Relaxed structures from a DFT study of these cases:
- a regular C-C bond with added 2 H near the interface of SiO2 on the polar faces of 4H-SiC (model 4)
- a regular C-C bond near the interface of SiO2 on the polar faces of 4H-SiC (model 4)

They can include metastable forms and reference structures, such as a clean host or a free molecule. Learned potentials proposed many of the starting structures, and made any amorphous part.

A periodic cell (C92H10O62Si118, charge +2), relaxed in r2SCAN:
282
Lattice="11.0972 0 0 -0.4268 11.089 0 -0.2095 -0.4619 25.8273" pbc="T T T"
C 8.892 4.125 0.637
C 10.223 9.216 0.551
C 1.651 0.396 0.703
C 9.745 1.127 0.712
C 6.721 1.921 0.683
C 0.768 3.332 0.706
C 7.182 9.968 0.672
C 4.186 10.67 0.734
C 3.775 2.579 0.823
C 5.929 4.719 0.803
C 2.953 5.538 0.773
C -0.036 6.283 0.756
C 8.054 7.036 0.783
C 5.077 7.741 0.818
C 2.188 8.565 0.758
Si 6.322 0.155 1.245
Si 8.927 10.462 1.244
Si 0.358 1.611 1.335
Si 8.459 2.376 1.288
Si 2.485 3.821 1.346
Si 10.601 4.573 1.332
Si 1.687 6.793 1.296
Si 9.777 7.523 1.301
Si 0.812 9.752 1.304
Si 3.355 0.846 1.366
Si 7.635 5.308 1.362
Si 4.651 6.011 1.352
Si 6.777 8.242 1.37
Si 5.452 3.061 1.507
Si 3.848 8.975 1.504
C 6.357 0.133 3.19
C 0.372 1.604 3.23
C 8.479 2.355 3.207
C 10.611 4.564 3.232
C 1.67 6.796 3.216
C 9.773 7.529 3.214
C 0.803 9.732 3.212
C 8.919 10.467 3.175
C 3.362 0.852 3.261
C 5.484 3.066 3.344
C 2.498 3.819 3.251
C 7.633 5.3 3.258
C 4.663 6.023 3.259
C 6.783 8.262 3.259
C 3.817 8.991 3.342
Si 9.758 1.11 3.827
Si -0.045 6.297 3.837
Si 10.191 9.245 3.837
Si 7.21 9.991 3.833
Si 1.65 0.368 3.856
Si 6.788 1.838 3.871
Si 3.766 2.579 3.898
Si 0.791 3.331 3.858
Si 8.912 4.068 3.861
Si 5.933 4.804 3.898
Si 2.939 5.548 3.853
Si 8.069 7.03 3.86
Si 5.093 7.748 3.901
Si 2.083 8.504 3.873
Si 4.236 10.732 3.881
C 9.76 1.11 5.738
C -0.05 6.29 5.741
C 10.191 9.249 5.741
C 7.208 9.99 5.742
C 1.653 0.372 5.754
C 6.787 1.844 5.768
C 3.782 2.585 5.782
C 0.794 3.328 5.754
C 8.913 4.063 5.759
C 5.933 4.807 5.781
C 2.937 5.55 5.751
C 8.063 7.027 5.758
C 5.081 7.76 5.783
C 2.079 8.509 5.764
C 4.229 10.73 5.772
Si 8.063 0.615 6.385
Si 5.078 1.358 6.396
Si 2.072 2.102 6.383
Si 10.19 2.831 6.383
Si 7.212 3.57 6.392
Si 4.217 4.316 6.377
Si 1.227 5.054 6.365
Si 9.341 5.791 6.372
Si 6.356 6.531 6.395
Si 3.364 7.273 6.381
Si 0.371 8.016 6.374
Si 8.485 8.757 6.369
Si 5.507 9.494 6.389
Si 2.514 10.236 6.381
Si 10.614 10.973 6.37
C -0.053 -0.108 8.277
C 8.061 0.617 8.294
C 5.08 1.354 8.302
C 2.078 2.112 8.285
C 10.191 2.83 8.305
C 7.213 3.571 8.302
C 4.221 4.312 8.27
C 1.228 5.054 8.268
C 9.336 5.79 8.278
C 6.344 6.533 8.291
C 3.362 7.273 8.283
C 0.369 8.017 8.282
C 8.481 8.757 8.277
C 5.504 9.495 8.3
C 2.513 10.238 8.287
Si 1.658 0.39 8.886
Si 9.758 1.102 8.919
Si 6.787 1.847 8.917
Si 3.796 2.59 8.877
Si 0.799 3.343 8.905
Si 8.919 4.069 8.914
Si 5.922 4.803 8.889
Si 2.94 5.538 8.872
Si -0.052 6.281 8.876
Si 8.05 7.027 8.879
Si 5.066 7.772 8.904
Si 2.084 8.509 8.888
Si 10.187 9.26 8.885
Si 7.212 9.987 8.916
Si 4.219 10.718 8.921
C 1.663 0.408 10.776
C 9.748 1.098 10.842
C 6.79 1.847 10.829
C 3.804 2.585 10.764
C 0.794 3.351 10.841
C 8.919 4.074 10.84
C 5.916 4.797 10.792
C 2.943 5.521 10.764
C -0.048 6.281 10.77
C 8.044 7.027 10.765
C 5.061 7.775 10.816
C 2.081 8.505 10.784
C 10.192 9.266 10.779
C 7.21 9.989 10.831
C 4.216 10.714 10.843
Si 9.766 7.527 11.331
Si 3.375 0.889 11.421
Si 0.358 1.614 11.4
Si 5.493 3.064 11.408
Si 2.535 3.79 11.389
Si 7.615 5.307 11.393
Si 4.634 6.042 11.378
Si 1.668 6.759 11.359
Si 6.781 8.267 11.419
Si 0.814 9.77 11.367
Si 6.355 0.124 11.463
Si 8.49 2.349 11.47
Si 10.615 4.599 11.466
Si 3.763 8.987 11.469
Si 8.911 10.448 11.494
C 1.703 6.7 13.219
C 9.763 7.528 13.159
C 0.857 9.839 13.225
C 3.424 1.056 13.345
C 0.307 1.604 13.281
C 2.854 3.71 13.301
C 7.557 5.307 13.3
C 4.638 6.06 13.279
C 6.79 8.263 13.324
C 6.351 0.127 13.374
C 8.476 2.36 13.417
C 5.38 3.014 13.351
C 10.569 4.666 13.507
C 3.744 8.985 13.464
C 8.904 10.396 13.531
C 3.891 2.581 13.775
Si 5.835 4.784 13.815
Si 8.109 7.048 13.831
Si 1.689 0.462 13.889
Si 2.987 5.532 13.892
Si 5.11 7.741 13.912
Si 1.911 8.453 13.947
Si 10.354 9.128 13.949
Si 9.732 1.048 14.011
Si 6.762 1.843 13.991
Si 8.787 4.128 14.029
Si 0.006 6.521 13.971
Si 4.192 10.766 13.97
Si 0.39 3.225 14.075
H 2.066 3.474 14.053
Si 7.126 9.947 14.071
H 3.854 2.589 14.87
C 0.386 8.043 15.175
O 1.521 0.538 15.535
O 2.833 5.412 15.518
O 8.416 6.989 15.451
O 5.389 7.475 15.53
O 10.007 1.086 15.649
O 6.942 1.936 15.626
O 5.592 4.861 15.58
O 4.223 10.704 15.613
O 0.614 3.037 15.674
O 8.523 4.357 15.657
O 6.732 9.895 15.701
Si 0.386 1.48 16.232
H 5.654 4.031 16.156
H 0.387 8.105 16.257
Si 8.448 5.76 16.508
Si 5.579 6.307 16.597
Si 5.415 10.253 16.626
Si 2.855 5.505 17.139
Si 6.744 1.868 17.229
O 7.011 6.016 17.307
O 5.565 3.015 17.427
O 9.762 5.718 17.411
O 1.396 6.083 17.512
O 4.255 6.31 17.501
O 6.159 0.427 17.582
O 4.875 9.19 17.737
O 0.52 1.436 17.798
O 3.209 4.111 17.883
O 8.011 2.042 18.214
Si -0.054 6.195 18.271
Si 4.491 3.433 18.628
O -0.388 7.747 18.591
O 10.512 10.368 19.175
Si 0.239 0.856 19.282
O 3.861 2.171 19.337
Si 4.598 9.56 19.321
O 3.949 -0.339 19.5
O 5.417 4.292 19.643
O 0.039 5.202 19.558
Si -0.011 8.929 19.642
O 1.595 8.958 19.717
O 10.11 1.759 19.848
Si 8.494 1.968 19.798
O 6.004 9.912 19.967
O 1.628 0.957 20.101
O 4.043 8.281 20.144
Si 3.248 0.944 20.173
O 2.243 6.424 20.194
O 7.935 3.39 20.377
Si 2.536 7.974 20.599
O 7.899 0.757 20.695
Si 1.086 5.42 20.767
Si 6.456 3.896 20.859
O 8.311 9.314 20.945
O -0.491 8.47 21.114
Si 7.072 10.324 21.075
O 1.831 4.127 21.401
O 5.817 2.603 21.568
O 3.669 1.121 21.727
O 8.569 6.766 21.71
O 6.541 5.16 21.847
Si 9.17 8.265 21.814
O 0.403 6.155 22.03
O 2.156 8.187 22.17
Si 4.597 2.175 22.52
O 6.538 10.06 22.579
Si 7.489 6.117 22.743
O 3.824 3.529 22.944
Si 2.466 4.366 22.904
Si 1.398 7.016 23.023
O 2.627 5.95 23.287
O 6.63 7.38 23.368
O 9.19 8.557 23.417
Si 6.241 8.946 23.73
O 5.227 1.541 23.874
O 8.235 5.179 23.872
O 4.635 9.036 23.938
O 7.667 2.554 24.038
O 2.975 -0.331 24.131
O 0.984 1.432 24.099
O 10.135 3.28 24.082
O 1.5 3.917 24.087
O -0.007 10.056 24.064
O 0.34 7.465 24.161
Si 10.388 8.68 24.516
Si 8.662 3.74 24.569
Si 1.476 0.009 24.672
Si 0.479 2.85 24.687
Si 6.288 2.28 24.858
Si 3.468 9.636 24.869
O 7.037 9.474 25.042
O 5.753 3.839 25.211
O 2.454 8.34 25.195
H 9.543 0.677 25.438
H 2.78 5.087 25.51
H -0.25 5.803 25.488
H 7.807 6.574 25.519
H 3.631 2.129 25.556
H 4.805 7.284 25.553

A periodic cell (C92H10O62Si118, charge +1, net moment 1 μB), relaxed in r2SCAN:
282
Lattice="11.0972 0 0 -0.4268 11.089 0 -0.2095 -0.4619 25.8273" pbc="T T T"
C 8.883 4.12 0.639
C 10.213 9.213 0.553
C 1.645 0.392 0.707
C 9.737 1.122 0.716
C 6.711 1.915 0.683
C 0.76 3.328 0.709
C 7.175 9.96 0.684
C 4.18 10.665 0.738
C 3.767 2.574 0.827
C 5.92 4.714 0.806
C 2.945 5.533 0.777
C -0.045 6.278 0.759
C 8.044 7.031 0.786
C 5.07 7.735 0.823
C 2.182 8.56 0.76
Si 6.315 0.15 1.253
Si 0.35 1.606 1.341
Si 8.45 2.371 1.293
Si 10.592 4.568 1.338
Si 1.679 6.787 1.301
Si 9.768 7.519 1.306
Si 0.804 9.747 1.308
Si 8.919 10.458 1.254
Si 3.348 0.841 1.373
Si 2.477 3.816 1.353
Si 7.626 5.303 1.368
Si 4.643 6.005 1.359
Si 6.769 8.236 1.381
Si 5.444 3.055 1.512
Si 3.841 8.971 1.511
C 6.349 0.128 3.195
C 0.362 1.599 3.232
C 8.469 2.349 3.21
C 10.601 4.558 3.234
C 1.661 6.791 3.218
C 9.762 7.525 3.216
C 0.794 9.726 3.213
C 8.911 10.461 3.18
C 3.354 0.847 3.265
C 5.475 3.06 3.348
C 2.489 3.813 3.255
C 7.622 5.294 3.26
C 4.654 6.017 3.263
C 6.775 8.256 3.265
C 3.809 8.987 3.347
Si 9.749 1.104 3.836
Si -0.055 6.292 3.842
Si 10.183 9.24 3.845
Si 7.202 9.985 3.843
Si 1.641 0.363 3.863
Si 6.778 1.832 3.882
Si 3.757 2.574 3.908
Si 0.781 3.325 3.866
Si 8.901 4.062 3.868
Si 5.923 4.798 3.908
Si 2.93 5.543 3.861
Si 8.06 7.024 3.869
Si 5.084 7.742 3.911
Si 2.074 8.5 3.879
Si 4.229 10.727 3.892
C 9.749 1.103 5.74
C -0.062 6.286 5.739
C 10.181 9.245 5.743
C 7.2 9.984 5.747
C 1.644 0.368 5.756
C 6.776 1.837 5.777
C 3.772 2.579 5.787
C 0.782 3.322 5.755
C 8.9 4.057 5.76
C 5.921 4.799 5.787
C 2.927 5.544 5.753
C 8.052 7.02 5.762
C 5.073 7.754 5.787
C 2.069 8.505 5.763
C 4.222 10.726 5.779
Si 8.054 0.609 6.399
Si 5.065 1.355 6.416
Si 2.063 2.097 6.396
Si 10.175 2.824 6.388
Si 7.2 3.563 6.405
Si 4.205 4.308 6.392
Si 1.214 5.051 6.37
Si 9.33 5.784 6.38
Si 6.345 6.522 6.407
Si 3.355 7.27 6.386
Si 0.361 8.011 6.38
Si 8.476 8.749 6.38
Si 5.499 9.487 6.401
Si 2.506 10.232 6.388
Si 10.606 10.968 6.38
C -0.058 -0.113 8.282
C 8.052 0.607 8.303
C 5.064 1.353 8.322
C 2.065 2.11 8.29
C 10.171 2.823 8.296
C 7.198 3.562 8.31
C 4.205 4.306 8.282
C 1.212 5.052 8.259
C 9.323 5.781 8.277
C 6.332 6.518 8.299
C 3.353 7.273 8.277
C 0.36 8.013 8.279
C 8.475 8.746 8.281
C 5.499 9.485 8.307
C 2.509 10.237 8.284
Si 1.656 0.387 8.898
Si 9.753 1.097 8.933
Si 6.777 1.837 8.938
Si 3.773 2.591 8.919
Si 0.774 3.34 8.905
Si 8.905 4.062 8.926
Si 5.906 4.787 8.912
Si 2.922 5.541 8.873
Si -0.066 6.277 8.881
Si 8.039 7.014 8.891
Si 5.056 7.76 8.915
Si 2.076 8.51 8.888
Si 10.181 9.255 8.895
Si 7.209 9.975 8.93
Si 4.214 10.709 8.934
C 2.916 5.54 10.742
C 1.671 0.405 10.781
C 9.754 1.093 10.847
C 6.783 1.83 10.843
C 3.765 2.597 10.823
C 0.758 3.355 10.797
C 8.9 4.068 10.84
C 5.894 4.771 10.814
C -0.068 6.282 10.762
C 8.029 7.009 10.769
C 5.053 7.753 10.821
C 2.074 8.514 10.77
C 10.189 9.263 10.782
C 7.216 9.97 10.838
C 4.221 10.698 10.845
Si 1.645 6.78 11.348
Si 9.751 7.524 11.336
Si 3.386 0.874 11.446
Si 0.372 1.623 11.415
Si 5.472 3.031 11.448
Si 2.46 3.84 11.411
Si 7.593 5.286 11.415
Si 4.604 6.016 11.392
Si 6.773 8.248 11.428
Si 0.812 9.774 11.374
Si 6.365 0.1 11.476
Si 8.494 2.341 11.482
Si 10.594 4.6 11.487
Si 3.757 8.967 11.473
Si 8.918 10.449 11.511
C 1.644 6.799 13.191
C 9.726 7.539 13.158
C 0.852 9.857 13.226
C 0.383 1.648 13.279
C 2.329 3.951 13.272
C 7.52 5.267 13.319
C 4.572 5.988 13.287
C 6.775 8.231 13.33
C 6.386 0.077 13.386
C 3.509 0.919 13.373
C 8.525 2.347 13.409
C 5.431 2.907 13.397
C 10.549 4.662 13.509
C 3.746 8.915 13.453
C 8.932 10.42 13.551
H 3.07 3.245 13.698
Si 5.787 4.719 13.836
Si 8.088 7.015 13.831
Si 1.715 0.468 13.894
Si 2.839 5.588 13.878
Si -0.032 6.52 13.947
Si 5.091 7.673 13.905
Si 1.882 8.477 13.95
Si 10.348 9.135 13.949
Si 9.826 1.102 14.002
Si 6.849 1.79 13.997
C 4.254 2.11 13.991
Si 0.729 3.371 13.969
Si 8.822 4.116 14.027
Si 4.241 10.645 13.975
Si 7.166 9.917 14.077
H 4.104 2.226 15.064
C 0.363 8.047 15.175
O 1.565 0.548 15.539
O 2.826 5.528 15.52
O 8.405 6.969 15.452
O 5.385 7.442 15.529
O 10.082 1.196 15.639
O 7.012 1.886 15.634
O 0.815 3.099 15.614
O 5.56 4.825 15.6
O 4.256 10.567 15.618
O 8.528 4.334 15.664
O 6.79 9.854 15.718
Si 0.479 1.595 16.182
H 5.649 3.997 16.177
H 0.338 8.111 16.257
Si 8.444 5.736 16.501
Si 5.571 6.279 16.602
Si 5.463 10.189 16.632
Si 2.856 5.517 17.13
Si 6.767 1.825 17.222
O 7.007 5.986 17.307
O 5.587 2.974 17.417
O 9.752 5.723 17.423
O 4.262 6.305 17.531
O 6.165 0.39 17.569
O 1.403 6.077 17.553
O 0.57 1.512 17.767
O 3.235 4.102 17.836
O 4.943 9.146 17.777
O 8.011 2.001 18.235
Si -0.061 6.204 18.269
Si 4.507 3.426 18.596
O -0.386 7.761 18.585
O -0.559 10.395 19.128
Si 0.267 0.89 19.223
O 3.873 2.183 19.336
Si 4.603 9.569 19.329
O 3.933 -0.338 19.45
O 5.436 4.284 19.617
O 0.018 5.231 19.575
Si -0.008 8.954 19.619
O 1.597 8.967 19.727
O 10.136 1.773 19.823
Si 8.52 1.964 19.803
O 5.966 9.995 20.02
Si 3.253 0.944 20.145
O 1.636 0.97 20.083
O 2.246 6.436 20.221
O 4.045 8.306 20.179
O 7.95 3.386 20.376
Si 2.535 7.988 20.614
O 7.959 0.764 20.741
Si 6.466 3.895 20.839
Si 1.072 5.441 20.773
O 8.271 9.284 20.934
O -0.503 8.507 21.095
Si 7.078 10.343 21.101
O 1.802 4.138 21.406
O 5.822 2.611 21.564
O 3.686 1.105 21.704
O 8.587 6.757 21.712
O 6.549 5.162 21.828
Si 9.168 8.266 21.802
O 0.392 6.179 22.04
O 2.152 8.2 22.188
Si 4.596 2.172 22.502
O 6.562 10.075 22.612
Si 7.495 6.113 22.733
O 3.806 3.52 22.923
Si 2.452 4.365 22.9
Si 1.395 7.024 23.034
O 2.618 5.948 23.292
O 6.634 7.38 23.356
O 9.191 8.563 23.406
Si 6.247 8.943 23.737
O 5.218 1.546 23.864
O 8.228 5.172 23.87
O 4.639 9.036 23.943
O 7.659 2.55 24.042
O 2.972 -0.337 24.135
O 0.985 1.431 24.104
O 10.129 3.273 24.086
O 1.494 3.915 24.091
O -0.013 10.057 24.069
O 0.335 7.469 24.174
Si 10.378 8.682 24.518
Si 8.655 3.735 24.573
Si 1.473 0.007 24.678
Si 0.474 2.847 24.692
Si 6.277 2.277 24.857
Si 3.467 9.631 24.873
O 7.042 9.451 25.056
O 5.741 3.835 25.213
O 2.454 8.333 25.196
H 9.534 0.67 25.443
H 2.772 5.08 25.514
H -0.259 5.799 25.491
H 7.794 6.57 25.522
H 3.622 2.123 25.56
H 4.801 7.279 25.558

A periodic cell (C92H10O62Si118, charge +1, net moment 1 μB), relaxed in r2SCAN:
282
Lattice="11.0972 0 0 -0.4268 11.089 0 -0.2095 -0.4619 25.8273" pbc="T T T"
C 8.884 4.122 0.641
C 10.214 9.213 0.552
C 1.644 0.393 0.706
C 9.737 1.123 0.714
C 6.712 1.918 0.684
C 0.76 3.328 0.709
C 7.174 9.964 0.675
C 4.178 10.667 0.737
C 3.767 2.575 0.826
C 5.92 4.716 0.807
C 2.944 5.534 0.776
C -0.045 6.279 0.758
C 8.044 7.032 0.785
C 5.068 7.737 0.82
C 2.18 8.562 0.76
Si 8.918 10.459 1.249
Si 6.313 0.152 1.25
Si 0.35 1.607 1.341
Si 8.45 2.372 1.293
Si 10.593 4.569 1.338
Si 1.678 6.788 1.3
Si 9.768 7.519 1.305
Si 0.804 9.748 1.308
Si 3.347 0.843 1.372
Si 2.477 3.817 1.353
Si 7.626 5.305 1.368
Si 4.642 6.007 1.358
Si 6.768 8.239 1.374
Si 5.443 3.057 1.512
Si 3.84 8.972 1.509
C 6.346 0.13 3.192
C 0.362 1.599 3.231
C 8.468 2.351 3.208
C 10.601 4.558 3.234
C 1.66 6.792 3.218
C 9.762 7.525 3.214
C 0.793 9.727 3.214
C 8.909 10.462 3.176
C 3.352 0.848 3.264
C 5.474 3.062 3.347
C 2.488 3.814 3.254
C 7.622 5.295 3.259
C 4.653 6.019 3.262
C 6.772 8.258 3.261
C 3.807 8.988 3.345
Si 9.747 1.105 3.832
Si -0.055 6.292 3.842
Si 10.181 9.24 3.842
Si 7.198 9.987 3.839
Si 1.64 0.364 3.863
Si 6.776 1.835 3.879
Si 3.757 2.575 3.907
Si 0.781 3.325 3.865
Si 8.901 4.063 3.866
Si 5.922 4.801 3.906
Si 2.929 5.543 3.861
Si 8.059 7.026 3.866
Si 5.082 7.745 3.909
Si 2.073 8.5 3.879
Si 4.226 10.729 3.89
C 9.747 1.105 5.735
C -0.061 6.285 5.74
C 10.179 9.244 5.739
C 7.194 9.986 5.742
C 1.643 0.368 5.756
C 6.774 1.839 5.772
C 3.771 2.58 5.785
C 0.783 3.321 5.756
C 8.901 4.059 5.758
C 5.92 4.802 5.785
C 2.926 5.543 5.754
C 8.051 7.022 5.757
C 5.068 7.757 5.786
C 2.068 8.503 5.766
C 4.218 10.727 5.777
Si 8.05 0.61 6.391
Si 5.064 1.354 6.411
Si 2.064 2.097 6.396
Si 10.176 2.825 6.387
Si 7.201 3.566 6.4
Si 4.205 4.309 6.391
Si 1.215 5.049 6.373
Si 9.33 5.786 6.377
Si 6.344 6.528 6.401
Si 3.352 7.266 6.391
Si 0.359 8.01 6.38
Si 8.471 8.753 6.373
Si 5.493 9.49 6.401
Si 2.503 10.23 6.389
Si 10.602 10.968 6.373
C -0.067 -0.114 8.269
C 8.047 0.61 8.291
C 5.065 1.351 8.315
C 2.07 2.106 8.292
C 10.174 2.823 8.295
C 7.201 3.568 8.302
C 4.21 4.304 8.281
C 1.214 5.046 8.266
C 9.323 5.786 8.276
C 6.33 6.531 8.29
C 3.349 7.262 8.287
C 0.356 8.011 8.28
C 8.465 8.755 8.272
C 5.486 9.491 8.311
C 2.502 10.23 8.287
Si 1.644 0.38 8.889
Si 9.745 1.095 8.922
Si 6.778 1.842 8.926
Si 3.785 2.587 8.916
Si 0.78 3.333 8.912
Si 8.909 4.064 8.921
Si 5.913 4.802 8.899
Si 2.923 5.525 8.889
Si -0.064 6.274 8.884
Si 8.037 7.025 8.881
Si 5.05 7.765 8.918
Si 2.072 8.5 8.895
Si 10.17 9.256 8.884
Si 7.197 9.984 8.927
Si 4.201 10.715 8.941
C 1.644 0.391 10.762
C 9.736 1.088 10.831
C 6.788 1.842 10.821
C 3.801 2.585 10.818
C 0.772 3.336 10.812
C 8.912 4.073 10.834
C 5.914 4.804 10.787
C 2.923 5.504 10.773
C -0.06 6.275 10.766
C 8.031 7.032 10.755
C 5.041 7.765 10.826
C 2.068 8.493 10.782
C 10.17 9.261 10.767
C 7.191 9.987 10.838
C 4.192 10.713 10.865
Si 9.754 7.523 11.326
Si 3.334 0.884 11.446
Si 0.346 1.599 11.406
Si 5.521 3.076 11.429
Si 2.493 3.773 11.43
Si 7.618 5.314 11.396
Si 4.614 6.023 11.394
Si 1.656 6.747 11.369
Si 6.763 8.262 11.426
Si 0.79 9.752 11.355
Si 6.338 0.131 11.477
Si 8.492 2.347 11.472
Si 10.611 4.588 11.486
Si 3.744 8.982 11.486
Si 8.897 10.447 11.505
C 9.751 7.521 13.147
C 1.697 6.678 13.223
C 0.803 9.76 13.199
C 0.32 1.59 13.267
C 5.684 3.119 13.319
C 2.483 3.639 13.345
C 7.616 5.35 13.296
C 4.597 6.009 13.291
C 6.762 8.258 13.328
C 6.327 0.153 13.388
C 3.266 0.98 13.369
C 8.534 2.363 13.398
C 10.602 4.629 13.504
C 3.719 8.989 13.475
C 8.892 10.409 13.543
H 4.676 2.831 13.709
Si 5.92 4.844 13.805
Si 8.115 7.064 13.826
Si 1.576 0.356 13.877
Si 2.91 5.421 13.899
Si -0.011 6.482 13.946
Si 5.07 7.72 13.914
Si 1.882 8.418 13.947
Si 9.775 1.09 13.994
Si 6.859 1.859 13.987
C 3.157 2.397 13.961
Si 0.738 3.284 13.973
Si 8.859 4.133 14.015
Si 10.323 9.098 13.951
Si 4.151 10.787 13.989
Si 7.107 9.955 14.067
H 3.277 2.442 15.042
C 0.357 8.011 15.172
O 1.419 0.42 15.525
O 2.86 5.397 15.539
O 8.412 7.015 15.453
O 5.368 7.474 15.535
O 9.993 1.181 15.638
O 6.99 1.93 15.631
O 0.766 3.025 15.618
O 8.542 4.373 15.645
O 5.633 4.879 15.571
O 4.201 10.719 15.633
O 6.714 9.892 15.7
H 5.711 4.043 16.123
Si 0.4 1.525 16.18
H 0.358 8.063 16.254
Si 8.46 5.773 16.491
Si 5.592 6.306 16.597
Si 5.405 10.261 16.625
Si 2.872 5.492 17.146
Si 6.766 1.865 17.222
O 7.029 6.029 17.309
O 5.592 3.015 17.427
O 9.771 5.735 17.408
O 1.421 6.086 17.533
O 4.278 6.289 17.52
O 6.165 0.429 17.585
O 4.872 9.196 17.744
O 0.523 1.468 17.763
O 3.22 4.104 17.91
O 8.019 2.034 18.228
Si -0.041 6.202 18.26
Si 4.519 3.432 18.621
O -0.373 7.753 18.594
Si 0.255 0.876 19.235
O -0.564 10.381 19.159
O 3.908 2.168 19.345
Si 4.599 9.566 19.322
O 3.945 -0.34 19.508
O 5.442 4.292 19.644
O 0.042 5.216 19.558
Si -0.001 8.942 19.634
O 1.604 8.964 19.73
O 10.127 1.761 19.842
Si 8.513 1.966 19.801
O 6 9.932 19.973
O 1.639 0.982 20.07
Si 3.255 0.954 20.164
O 2.255 6.429 20.214
O 4.051 8.291 20.162
O 7.954 3.384 20.394
Si 2.543 7.98 20.609
O 7.923 0.758 20.712
Si 1.086 5.428 20.765
Si 6.472 3.892 20.86
O 8.3 9.303 20.942
O -0.49 8.488 21.11
Si 7.075 10.329 21.078
O 1.821 4.132 21.406
O 5.826 2.605 21.578
O 3.661 1.131 21.726
O 8.58 6.763 21.715
O 6.552 5.157 21.85
Si 9.174 8.267 21.809
O 0.4 6.164 22.03
O 2.159 8.191 22.182
Si 4.596 2.181 22.516
O 6.541 10.062 22.584
Si 7.495 6.118 22.744
O 3.824 3.539 22.938
Si 2.461 4.366 22.904
Si 1.394 7.018 23.026
O 2.618 5.948 23.297
O 6.632 7.381 23.366
O 9.188 8.561 23.414
Si 6.239 8.946 23.73
O 5.217 1.545 23.875
O 8.236 5.18 23.879
O 4.633 9.036 23.941
O 7.661 2.555 24.042
O 2.971 -0.333 24.135
O 0.973 1.426 24.103
O 10.131 3.28 24.086
O 1.502 3.906 24.089
O -0.009 10.051 24.067
O 0.333 7.462 24.165
Si 10.381 8.678 24.519
Si 8.657 3.739 24.575
Si 1.471 0.006 24.677
Si 0.474 2.846 24.691
Si 6.28 2.28 24.86
Si 3.463 9.633 24.872
O 7.033 9.471 25.045
O 5.745 3.839 25.214
O 2.447 8.337 25.195
H 9.535 0.673 25.441
H 2.772 5.08 25.513
H -0.259 5.799 25.49
H 7.796 6.57 25.521
H 3.622 2.126 25.559
H 4.796 7.28 25.555
